Computed values

Formula	Symmetry	System	Theory	Remark	Electron effective mass m* [m₀]
Sc2Se2S	R3m, #160	-	rev-vdW-DF2	-	0.66
ordered In0.25Al0.75P	P-4m2, #115	-	r2SCAN meta-GGA	doubtful	0.33
InCs2H5	P4/mmm, #123	uniaxial strain ∥ [110]: +2%	BLYP	-	0.42
C4H4Cl2	P-1, #2	pressure: 6 GPa	rVV10	-	0.72
TlAgRb2F6	C2/m, #12	uniaxial strain ∥ [100]: -1%	r2SCAN meta-GGA	-	0.54
ZnBa2B2O6	R-3m, #166	-	TPSS	-	0.46
beta-HfBaP2O8	-	-	SCAN	-	0.72
silver bismuth telluride	I-42d, #122	-	PBEsol+D3	doubtful	0.56
Lu2Si2O7	Fd-3m	on the lattice of Sc2Si2O7	r2SCAN meta-GGA	-	1.14
carbon disulfide	Cmce, #64	pressure: 2 GPa	MS1	doubtful	0.84
LaNaK2F6	I4/m, #87	+0.75% equibiaxial strain in (001)	HSE06 hybrid DFT	-	0.57
CH4N2Se	Pmc21, #26	-	TASK	-	2.58
Ba3Hf2S7	I4/mmm	+2.4% shear strain between [110] and [001]	MS1	-	0.27
Sr2S3	P-1	-	DFT (PBEsol)	-	0.42
In2Ca3O6	I4/mmm, #139	-	mBEEF	-	0.35
CuGaCl4	I-4	-	r2SCAN meta-GGA	-	0.52